[PBE] α-lead fluoride, (0 1 0) surface, 7.8 Å film: surface energy = 0.2 J/m²
[PBE] As₂Ga₃Sb (space group P3m1), (112̄0) surface, 6.3 Å film: surface energy = 0.5 J/m²
[r2SCAN] Ni₂TlS₂ (nickel thallium sulfide) (space group I4/mmm), (1 0 1) surface, 7.1 Å film: surface energy = 0.4 J/m²
[MACE-MPA-0 (machine-learned potential)] CsO3Cl (space group Pmn21), (100) surface, 9.8 Å film: surface energy = 0.2 J/m²
[PBE] CNNbTa (space group Cm), (0 1 0) surface, 6.0 Å film: surface energy = 2.8 J/m²
[PBEsol] TiNbC (titanium niobium carbide) (space group P3m1), (112̄0) surface, 6.1 Å film: surface energy = 3.1 J/m²
[MACE-MPA-0 (machine-learned potential)] HfSnO₄ (hafnium tin oxide) (space group P2₁/c), (0 0 1) surface, 8.1 Å film: surface energy = 1.4 J/m²
[LDA] CdZnO2 (space group R3m), (11-20) surface, 6.9 Å film (remark: doubtful: it includes the strain energy of another functional's geometry): surface energy = 0.9 J/m²
[PBE] stishovite (silica) (space group P4₂/mnm), (1 0 0) surface, 8.4 Å film (remark: doubtful: it includes the strain energy of another functional's geometry): surface energy = 1.1 J/m²; vs expt.: SiO2 (phase not stated): mean surface energy = 0.307 J/m² (silica)
[PBE] Hf₂TiC₃ (hafnium titanium carbide) (space group Immm), (0 0 1) surface, 9.6 Å film (remark: doubtful: it includes the strain energy of another functional's geometry): surface energy = 3.6 J/m²
[PET-MAD-S 1.6 (machine-learned potential)] VB (vanadium monoboride) (space group Fm3̄m), (1 1 0) surface, 10.6 Å film: surface energy = 4.0 J/m²
[SevenNet-l3i5 (machine-learned potential)] orthorhombic calcium titanate (space group Pnma), (1 0 0) surface, 8.2 Å film: surface energy = 1.0 J/m²